Calculated properties

Within hybrid DFT (HSE06), PtAu2Zn [I-4m2] is found to have a cell volume per atom of 16.1 A^3/atom.

Within hybrid DFT (HSE06), tetragonal Hf2Nb2In [I4/mmm] is found to have a theoretical energy band gap of 0.00 eV.